When BaMg₄In (Cmcm) is calculated with r2SCAN (remark: metallic, and in good metals electrons carry most of the heat), the K/G is 1.66, the longitudinal sound velocity vL is 4.05 km/s, the shear wave velocity is 2.34 km/s, the average speed of sound is 2.60 km/s, the θD is 252 K and the lower limit of lattice thermal conductivity is 0.51 W/(m·K).